GGA-PBEsol run on tetragonal CrFeSiGe (#129), (1,1) superlattice finished: ρ_calc = 7.441 g/cc, avg. NN distance r_NN = 2.439 Å, lattice parameter a = 4.028 Å, cell parameter along the c axis = 5.736 Å, average distance from Si to its 8 nearest neighbors = 2.435 Å, average distance from Ge to its 8 nearest neighbors = 2.511 Å
r²SCAN run on trigonal molybdenum carbide Mo2C (#164) finished: ρ_calc = 9.038 g/cc, avg. NN distance r_NN = 2.111 Å, lattice parameter a = 3.052 Å, cell parameter along the c axis = 4.644 Å, average distance from Mo to its 3 nearest neighbors = 2.111 Å; vs experiment: density = 9.06 g/cm³ (Mo2C type, hexagonal, x-ray), a = 3.002, c = 4.729 Å (Mo2C type, pseudohexagonal)
r²SCAN run on D019 Ti3Sn (#194) finished: ρ_calc = 6.100 g/cc, avg. NN distance r_NN = 2.916 Å, lattice parameter a = 5.890 Å, cell parameter along the c axis = 4.753 Å, average distance from Sn to its 12 nearest neighbors = 2.939 Å; vs experiment: density = 6 g/cm³, a = 5.9 Å (Ni3Sn type)
GGA-PBEsol run on Cu4SnGeS6 (P1), 1 + 1 superlattice finished: ρ_calc = 4.708 g/cc, avg. NN distance r_NN = 2.268 Å, lattice parameter a = 6.493 Å, lattice constant b = 6.500 Å, cell parameter along the c axis = 6.528 Å, average distance from Sn to its 4 nearest neighbors = 2.452 Å